With rev-vdW-DF2, we obtain for Ga3SeS2 (P-1) (remark: doubtful: it includes the strain energy of another functional's geometry) a mixing energy relative to GaS and GaSe in the R-3m structure of 2.270 meV/atom.